Task: estimate the DFT (r2SCAN) result for Hf4AlSiC2 in P-6m2 (on the lattice of Ti4AlSiC2).
Answer: nearest-neighbor distance averaged over all atoms 2.300 angstrom and avg. NN distance at the Hf site (3 neighbors) 2.166 angstrom

Q: What does DFT (r2SCAN) give for AlAsSeZn in R3m (-1.5% biaxial strain in the (0001) plane, other dimensions held)?
A: The nearest-neighbor distance averaged over all atoms is 2.413 angstrom, the smallest first-neighbour distance of zinc is 2.407 angstrom and the largest Zn–ligand distance in the first coordination shell is 2.459 angstrom.